Computed values

Within DFT (r2SCAN), Zr3SeS (Cmcm) is found to have a mixing energy relative to Zr3Se2 and Zr3S2 in the I4/mmm structure of 14.67 meV per atom.